Simulation summary

unsupported (101) nanosheet comprising 8 cationic layers of orthorhombic Pca21-ZrO2, c as the polar axis, uptake of 3 H2O per surface plus transfer of 1 H⁺ from the positive to the negative surface, cell area 37 Å² | r2SCAN+rVV10 (remark: not checked against measurements) | change from the bulk in the spacing between cation layers 1 and 2 (counted from the polarization's positive face) -9.6 % | change from the bulk in the spacing between cation layers 2 and 3 (counted from the polarization's positive face) 4.5 % | change from the bulk in the spacing between cation layers 3 and 4 (counted from the polarization's positive face) -2.1 % | change from the bulk in the spacing between cation layers 4 and 5 (counted from the polarization's positive face) 0.5 % | change from the bulk in the spacing between cation layers 5 and 6 (counted from the polarization's positive face) -0.5 % | change from the bulk in the spacing between cation layers 6 and 7 (counted from the polarization's positive face) 0.5 %
unsupported (111) nanosheet comprising 5 cationic layers of orthorhombic Pca21-HfO2, polar axis along c, 1 HF adsorbed on each surface per 45 Å² cell | r2SCAN+rVV10 (remark: not checked against measurements) | change from the bulk in the spacing between cation layers 1 and 2 (counted from the polarization's positive face) 0.4 % | change from the bulk in the spacing between cation layers 2 and 3 (counted from the polarization's positive face) 0.7 % | change from the bulk in the spacing between cation layers 3 and 4 (counted from the polarization's positive face) 1.0 % | change from the bulk in the spacing between cation layers 4 and 5 (counted from the polarization's positive face) 0.3 %